First-principles data

The band of the rock of CH3 bonded to C (mixed with the skeletal bend at N bonded to two C and Hf; skeletal bend at Hf bonded to three N and O; the 3rd highest in wavenumber of 3 such; one mode per cell) at the reacting site before the step O-H* + O-Hf(NEtMe)3* → (O)2Hf(NEtMe)2* + HNEtMe (earlier: Hf(NEtMe)4 binds at O-H and loses NEtMe as HNEtMe) on amorphous SiO2 surface carrying 4.1 × 10¹⁴ OH/cm² (computational cell 1.5 nm² in area) was studied in r²SCAN+rVV10 (remark: such values missed their lab check in r2SCAN+rVV10; one small patch, and a learned potential made the glass), where its harmonic frequency ω equals 445 1/cm and its harmonic frequency of the deuterated isotopologue (D replacing H) equals 394 1/cm.
Within a collision-limit estimate on ωB97M-V//PBE0-D3(BJ), the gas-phase reaction OsCp2 → OsCp + Cp (remark: not checked against measurements) is found to have a log10 of the upper-bound first-order rate constant (s⁻¹) in the high-pressure limit at 200 °C of -50.4, a log10 of the upper-bound first-order rate constant (s⁻¹) in the high-pressure limit at 300 °C of -37.8 and a log10 of the upper-bound first-order rate constant (s⁻¹) in the high-pressure limit at 400 °C of -28.9.
Within HSE06-D3(BJ)//r²SCAN+rVV10, the etch step CH3Cl(g) → CH3 (on 1 O) + Cl (on 1 Al) (CH3Cl breaking its C-Cl bond) on adsorbate-free α-Al2O3(0001) (periodic surface cell, 1.37 nm² in area) (remark: not checked against measurements) is found to have a forward activation barrier starting from the adsorbed reactant of 1.27 eV, an E_TS − E_separated reactants of 0.27 eV and a barrier height for the reverse reaction of 2.20 eV.
The etch step O3(g) → O (on 2 Ru) + O2 (on 2 Ru) (O3 breaking its O-O bond) on uncovered Ru(10-10) surface (periodic surface cell, 0.92 nm² in area) was studied in r²SCAN+rVV10 (remark: not checked against measurements; r2SCAN+rVV10's magnetism here may be an artefact), where its reaction energy ΔE_r from the isolated reactants to the product equals -7.12 eV.
The (3 2 -3) surface of WSi2 (C11b structure, unreconstructed, vicinal to (110)) was studied in RPBE on rescaled PBEsol geometries (remark: not checked against measurements), where its WF equals 4.2 eV.
Ta(NH2)(HF)F4* → Ta(NH2)F4* + HF* on the N-terminated ε-TaN(10-11) surface was studied in optB88-vdW//rev-vdW-DF2 (remark: the same calculation in rev-vdW-DF2 missed its lab check; the barrier may be far too high, as the path may not begin at the reactant's lowest pose; no saddle, as the path falls straight to the products; a reactant or product has no intact minimum), where its peak energy of the proposed reaction pathway with respect to the adsorbed reactant equals 0.98 eV.
β-Ga2O3 (C2/m) with 4.17% Ta occupancy of the Ga sublattice (N_Ta = 1.6×10²¹ cm⁻³) (periodic supercell, dopant charge state q = 0, site next to 6 O, undoped r2SCAN cell parameters, SOC not included) was studied in TASK on r²SCAN geometries (remark: not checked against measurements; dopant states pin the Fermi level, so the carrier count is an estimate), where its mean energy of the second-lowest majority-spin Ta d level in the conduction band (above the valence band edge) equals 5.56 eV, its bottom of the second-lowest majority-spin Ta d level in the conduction band (above the valence band edge) equals 5.46 eV, its top of the second-lowest majority-spin Ta d level in the conduction band (above the valence band edge) equals 5.71 eV, its filling of the second-lowest majority-spin Ta d level in the conduction band equals 0.0 % and its share on Ta of the second-lowest majority-spin Ta d level in the conduction band equals 75 %.
Within HSE06, a native C interstitial in 3C-CSi (space group F-43m) (charge-state-specific ground-state geometry) (remark: the spin is unsure; not checked against measurements) is found to have a (+1/0) charge transition level above the VBM at -1.5% hydrostatic volume change of 1.763 eV, a (+1/0) charge transition level above the VBM at +1.5% hydrostatic volume change of 1.707 eV, a (+1/0) transition level above the valence band maximum under -2% biaxial (001) in-plane strain, for the lowest-energy orientation of 1.621 eV, a (+1/0) transition level above the valence band maximum under +2% biaxial (001) in-plane strain, for the lowest-energy orientation of 1.657 eV, a defect level E(+1/0) − E_v in the most stable orientation, uniaxially stressed along [110] to -1% strain of 1.658 eV and a defect level E(+1/0) − E_v in the most stable orientation, uniaxially stressed along [110] to +1% strain of 1.713 eV.
Within r2SCAN, hydrogen interstitial (H_i) in a-In-Ga-Zn-O with In:Ga:Zn = 3:1:2 (average over sites) (remark: a learned potential made the glass; not checked against measurements; the RPA puts such levels lower in energy) is found to have a thermodynamic transition level (+1/-1) below E_C (only the hydride considered at q = -1) of -1.26 eV.
gaseous TaCl3(NEtMe)⁻ (singlet, anion of: trichloro(ethylmethylamido)tantalum) was studied in ωB97X-D3(BJ) (remark: a ground state's spin is unsure), where its largest Cl–Ta–N bond angle equals 143 degrees.
Within CCSD(T)//ωB97X-D3(BJ), the vapor-phase conversion of Pt(CH3)2(CO) into Pt(SiH3)2(CH3)2(CO) via Si2H6 oxidative addition (remark: the same calculation in ωB97M-V missed its lab check on transition metals' reaction enthalpies; a species has a lower, rearranged form; the bond is only partly broken in the product) is found to have a Δ_rH(298 K) of -112.3 kJ mol⁻¹.
Within RPBE//rev-vdW-DF2, SiH2I(a) → SiHI(a) + H(a) on the Si-terminated (10-12) face of NbSi2 (remark: not checked against measurements; a bond is so stretched that an adsorbate may be little more than its pieces) is found to have a reaction energy for separately adsorbed reactants and products of -0.22 eV.
Within ωB97M-V/SMD//B3LYP-D4 with 12 explicit outer waters and a learned potential's vibrations, the aqueous conversion of [PbCl(OH)(H2O)2] (seesaw, singlet) to [PbCl(OH)(H2O)3] (square pyramidal, singlet) (equation balanced using liquid H2O) (remark: not checked against measurements; unsure by about 10 kJ/mol) is found to have a standard Gibbs energy difference (products − reactants) at 25 °C of 10.0 kJ mol⁻¹.
dissociative ionization of gaseous AlCl2(AsH3) by electron impact to give AlCl2 + AsH3⁺ + 2 e⁻ was studied in PBE0-D3(BJ)//ωB97X-D3(BJ) (remark: not checked against measurements), where its reaction threshold energy from thermochemistry at 0 K equals 10.18 eV.
The initial uptake of bis(2,4-dimethylpentadienyl)ruthenium after the inhibitor acetylacetone (enol) (100 Pa; a layer with a one-molecule gap in each cell wherever it stays) on clean ruthenium (0001) versus OH-terminated amorphous SiO2 (4.1 OH/nm²) (precursor partial pressure 10 Pa) was studied in transition-state theory on r²SCAN+rVV10 (no better than guessing on published processes) (remark: this method missed its lab check on sticking probabilities; first steps on ideal surfaces, not a film's selectivity; one patch of a glass that a learned potential made; the slab has a lower form; this approach missed its lab check on selectivity; uptake on Ru(0001) may be too high; uptake on SiO2 is rough), where its log10 uptake rate on Ru(0001) minus log10 uptake rate on SiO2 at 150 °C equals 9.3, its log10 uptake rate on Ru(0001) minus log10 uptake rate on SiO2 at 250 °C equals 6.5 and its log10 uptake rate on Ru(0001) minus log10 uptake rate on SiO2 at 350 °C equals 5.1.
Within RPBE//rev-vdW-DF2, the dissociation of adsorbed CH3CH(CH3)NCCHNC(CH)CH3 into adsorbed CH3CH(CH3)NCCHNC(C)CH3 and H on the Al/Co-terminated CoAl(110) surface (remark: not checked against measurements; the program warned about an electronic state) is found to have a reaction energy for separately adsorbed reactants and products of 0.00 eV.
The band of the O-H stretch of hydrogen-bonded OH bonded to two Hf (2 modes per cell) at the reacting site before the step O-H* + HfBr4 → O-HfBr3* + HBr on hydroxylated monoclinic HfO2(-111) with terminal and bridging OH densities of 2.3 and 2.3 nm⁻² respectively (computational cell 1.3 nm² in area) was studied in r²SCAN+rVV10 (remark: such values missed their lab check in r2SCAN+rVV10), where its harmonic band position averaged over modes with intensities as weights equals 3110 1/cm and its harmonic frequency of the deuterated isotopologue (D replacing H) equals 2269 1/cm.
the gas-phase ion-pair formation e⁻ + SiF2(NEtMe) → SiF2⁻ + NEtMe⁺ (rearranged) + e⁻ was studied in PBE0-D3(BJ)//ωB97X-D3(BJ) (remark: not checked against measurements), where its reaction threshold energy from thermochemistry at 0 K equals 6.91 eV.
Within r2SCAN, Te on a lattice site in Si-I (in the q = +2 charge state) is found to have a Te off-site displacement Δr of 0.01 Å.
Within r²SCAN-D4//ωB97X-D3(BJ), the gas-phase dissociative ionization e⁻ + Hf(OMe)3(SMe) → Hf(OMe)3⁺ + SMe + 2 e⁻ (remark: not checked against measurements) is found to have a reaction threshold energy from thermochemistry at 0 K of 9.75 eV.
Within r2SCAN, S_Al at the Σ3 (112)[1-10] STGB in CsCl-type NiAl (0.80 nm² per solute atom) (remark: not checked against measurements) is found to have an energy change on moving the solute from a substitutional site in bulk NiAl to the most stable segregation site of -0.82 eV.
the reaction dmap* + HI* → Hdmap* + I* on Ni(111) (Hdmap: 1-dimethylamino-2-propanol, dmap: 1-dimethylamino-2-propoxide) was studied in rev-vdW-DF2 (remark: this method missed its lab check; the path may rise further; only an estimate, as no saddle converged), where its ΔE‡ from the separately adsorbed reactants equals 0.61 eV.
the polar dissociation of an isolated CoF(OH) molecule to Co(OH)⁺ and F⁻ by electron impact was studied in CCSD(T)//ωB97X-D3(BJ) (remark: not checked against measurements), where its reaction threshold energy from thermochemistry at 0 K equals 10.09 eV.
An N atom (in N2; bonded to N, and to Rh of the surface) of reacted N2O (split into N2 (on Rh) and O (on Rh)) on bare (111)-oriented rhodium surface (surface concentration Γ = 1.01 nm⁻²) was studied in RPBE ΔSCF on r²SCAN+rVV10 geometries (remark: other products may be lower), where its E_B(N 1s) (E_F = 0, calibrated to one experimental line) equals 400.29 eV.